First-principles data

* tetragonal MnNiF6 in I4/m: r²SCAN+U heat of formation -2.44 eV/atom